DFT results

YZrPt2 [Amm2]
functional: r2SCAN meta-GGA
elastic stiffness constant C44: 22.3 GPa
elastic stiffness constant C55: 51.3 GPa
elastic stiffness constant C66: 66.3 GPa